We ran r2SCAN+rVV10 on RuSF2 [R-3m] and found that its crystallographic density Dx is 5.07 g/cm^3, its energy relative to competing phases is 145 meV atom⁻¹ and its cohesive energy per atom is 4.23 eV atom⁻¹.

We ran r²SCAN on Ag5Nb3 [No. 65] (remark: the magnetic order is undecided) and found that its largest atomic magnetic moment is 0.19 μ_B, its μ_0M_s is 0.00 T, its spin polarization ratio at the Fermi energy (absolute value) is 0.00 % and its ferromagnetic stabilization energy relative to the lowest competing magnetic order is -1 meV per magnetic atom.

When OsSb2O7 [C2/c] is calculated with r2SCAN+rVV10, the largest atomic magnetic moment is 0.82 μ_B, the μ_0M_s is 0.00 T and the ferromagnetic stabilization energy relative to the lowest competing magnetic order is -173 meV per magnetic atom.

We ran r²SCAN on MnPdAs [Pnma] and found that its shear modulus μ is 25 GPa and its modulus of elasticity is 69 GPa.

When InO5RuSr [No. 12] is calculated with r²SCAN, the calculated lowest direct bandgap is 1.06 eV.

We ran r²SCAN on Hf7Si [No. 11] and found that its crystallographic density Dx is 12.55 g/cm^3, its energy relative to competing phases is 78 meV atom⁻¹, its cohesive energy per atom is 6.37 eV atom⁻¹ and its electronic density of states at the Fermi level N(EF) is 0.59 per eV per atom.

When CaTiC [P4/nmm] is calculated with r²SCAN, the net magnetization is 0.02 Bohr magnetons per atom.

We ran r²SCAN on C5TaW4 [No. 38] and found that its crystallographic density Dx is 15.28 g/cm^3, its energy relative to competing phases is 95 meV atom⁻¹, its cohesive energy per atom is 7.97 eV atom⁻¹ and its electronic density of states at the Fermi level N(EF) is 0.29 per eV per atom.

We ran r²SCAN on Ca4TiAs4 [P-43n] and found that its net magnetization is 0.00 Bohr magnetons per atom.

When the MnRuTc3V3(10-11) surface [No. 166] is calculated with r2SCAN+rVV10, the surface energy is 3.31 J m-2.

We ran r2SCAN+rVV10 on In2PbTe4 [No. 125] (remark: with spin-orbit coupling) and found that its energy relative to competing phases is 34 meV atom⁻¹.

We ran r²SCAN on the (10-11) surface of Ba6MgF14 [R-3] and found that its surface energy is 0.40 J m-2.